Simulation summary

## LiRuN (No. 186), +2.4% biaxial strain in the (0001) plane, other dimensions held
DFT (PBE) results
energy relative to the unstrained cell: 19.25 meV/atom
mean in-plane stress, positive in tension: 9.843 GPa